When ordered CdTe0.5Se0.5 [#115] is calculated with rSCAN (remark: doubtful: it includes the strain energy of another functional's geometry), the energy of mixing from CdTe and CdSe in the F-43m structure is 15.00 meV/atom.